First-principles data

Crystal & Symmetry & Theory & Magnetization M [Bohr magnetons per atom] \\
\hline
Bi$_{2}$Gd$_{6}$Ru & No. 189 & DFT (r2SCAN) & 5.31 \\
cubic Rb$_{2}$S & - & HSEsol & 0.00 \\
alamosite (O$_{3}$PbSi) & - & r2SCAN0 & 0.00 \\
Au$_{3}$Sr$_{2}$Zn$_{2}$ & No. 63 & DFT (r2SCAN) & 0.00 \\
Ag2MnGeSe4 & I-4 & DFT (r2SCAN) & 0.00 \\
AgBi$_{3}$O$_{6}$ & No. 10 & r2SCANh & 0.00 \\
GeK$_{2}$MgTe$_{4}$ & No. 121 & hybrid DFT (HSE06) & 0.00 \\
Hf$_{5}$Sn$_{4}$ & No. 193 & r2SCAN+rVV10 & 0.00 \\